[AFQMC on cohesion (against r2SCAN)] AlBe2LiO4 (R-3m): AFQMC correction to the cohesive energy = -0.05 eV/atom
[AFQMC on cohesion (against r2SCAN+rVV10)] HgK4P2 (R-3m): AFQMC correction to the cohesive energy = -0.11 eV/atom
[AFQMC on cohesion (against r2SCAN)] NbAlBeMgN4 (Pc): AFQMC correction to the cohesive energy = 0.03 eV/atom
[AFQMC on cohesion (against r2SCAN)] WBe3N4 (Pmn2_1): AFQMC correction to the cohesive energy = -0.01 eV/atom
[AFQMC on cohesion (against r2SCAN)] boron oxide (Pbcn): AFQMC correction to the cohesive energy = -0.08 eV/atom
[AFQMC on cohesion (against r2SCAN)] InMg3N3 (R3m): AFQMC correction to the cohesive energy = 0.01 eV/atom
[AFQMC on cohesion (against r2SCAN)] thortveitite-type indium disilicate: AFQMC correction to the cohesive energy = 0.03 eV/atom
[AFQMC on cohesion (against r2SCAN)] NaBrO3 (R3c): AFQMC correction to the cohesive energy = -0.02 eV/atom
[AFQMC on cohesion (against r2SCAN+rVV10)] GaBAs2 (I-42d): AFQMC correction to the cohesive energy = -0.14 eV/atom
[AFQMC on cohesion (against r2SCAN)] ordered Mg0.25Zn0.75O (I4/mmm): AFQMC correction to the cohesive energy = 0.00 eV/atom
[AFQMC on cohesion (against r2SCAN)] ordered Zr0.5Ti0.5O2 (C2/c): AFQMC correction to the cohesive energy = 0.01 eV/atom
[AFQMC on cohesion (against r2SCAN)] Ba2C3 (C2/m): AFQMC correction to the cohesive energy = -0.18 eV/atom